DFT results

According to DFT-PBEsol, AgYMgLi (Pmm2) ((4+4) SL) has a formation energy per atom of -0.12 eV atom⁻¹.

At the r2SCAN+SOC level, Mo4C3 (R-3m) (remark: doubtful: it includes the strain energy of another functional's geometry) shows a formation energy per atom of 0.00 eV atom⁻¹.

At the MACE-MPA-0 (machine-learned potential) level, GdH3 (P6_3/mmc) shows a formation energy per atom of -0.68 eV atom⁻¹.

At the DFT-r2SCAN level, CuInSeS (I212121) (1 + 1 superlattice) shows a formation energy per atom of -0.60 eV atom⁻¹.

According to r2SCAN+rVV10, IrCoLiSi (F-43m) ((1+1) SL) has a formation energy per atom of -0.53 eV atom⁻¹.

According to DFT-HSE06, ordered MgPtAl0.5Ga0.5 (P-6m2) ((1+1) SL) (remark: doubtful: it includes the strain energy of another functional's geometry) has a formation energy per atom of -0.85 eV atom⁻¹.

At the PET-OMAD-S (machine-learned potential) level, ZnTiHfN (P2/m) ((1+1) SL) shows a formation energy per atom of -1.10 eV atom⁻¹.

According to GAM, Ga2GeTe (R-3m) (remark: doubtful: it includes the strain energy of another functional's geometry) has a formation energy per atom of 0.24 eV atom⁻¹.

According to DFT-HSE06, AgFeY2 (P4/mmm) (remark: doubtful: it includes the strain energy of another functional's geometry) has a formation energy per atom of 0.00 eV atom⁻¹.

According to TM, Nb6InSn (Pm-3) (1 + 1 superlattice) (remark: doubtful: it includes the strain energy of another functional's geometry) has a formation energy per atom of -0.18 eV atom⁻¹.

According to DFT-HSE06, Ir4Ti4LuGd (P4/mmm) ((1+1) SL) (remark: doubtful: it includes the strain energy of another functional's geometry) has a formation energy per atom of -0.92 eV atom⁻¹.

According to DFT-PBEsol, Mg4HgCdS2Te3Se (Cm) ((1+1) SL) has a formation energy per atom of -0.81 eV atom⁻¹.

According to PET-OMAD-S (machine-learned potential), PbCsAs (R3m) has a formation energy per atom of -0.35 eV atom⁻¹.

According to RPA@r2SCAN, Ir2CoMo (P4/mmm) has a formation energy per atom of -0.16 eV atom⁻¹.

According to SevenNet-l3i5 (machine-learned potential), U2SOTe2 (P-4m2) ((1+1) SL) has a formation energy per atom of -1.39 eV atom⁻¹.

According to DFT-r2SCAN, CdCaSi2O6 (P4/mmm) ((2+2) SL) has a formation energy per atom of -2.56 eV atom⁻¹.

At the MACE-MPA-0 (machine-learned potential) level, CuLiSrO2 (Imma) ((1+1) SL) shows a formation energy per atom of -1.81 eV atom⁻¹.

At the revTPSS level, LaBrClI (Pm) ((3+3) SL) (remark: doubtful: it includes the strain energy of another functional's geometry) shows a formation energy per atom of -2.12 eV atom⁻¹.

At the DFT-HSE06 level, Ni3Co3Ir2 (Pmn2_1) ((2+2) SL) (remark: doubtful: it includes the strain energy of another functional's geometry) shows a formation energy per atom of -0.09 eV atom⁻¹.

According to PET-MAD-S 1.6 (machine-learned potential), Cs2Al2BiAsH2 (P3m1) (2 + 2 superlattice) has a formation energy per atom of -0.44 eV atom⁻¹.

According to DFT (LDA), Al4FeMn (P4/mmm) (remark: doubtful: it includes the strain energy of another functional's geometry) has a formation energy per atom of -0.33 eV atom⁻¹.

According to BEEF-vdW, ordered ScFeSi0.75Ge0.25 (Pm) (remark: doubtful: it includes the strain energy of another functional's geometry) has a formation energy per atom of -0.61 eV atom⁻¹.

At the SevenNet-0 (machine-learned potential) level, Al3PtCo2 (P4/mmm) (remark: doubtful: it relaxed to a cell whose proportions differ from the given one's by over 8%) shows a formation energy per atom of -0.76 eV atom⁻¹.

At the PET-OMAD-S+D3(BJ) (machine-learned potential) level, Au3Rb2CsAs2 (R-3m) shows a formation energy per atom of -0.42 eV atom⁻¹.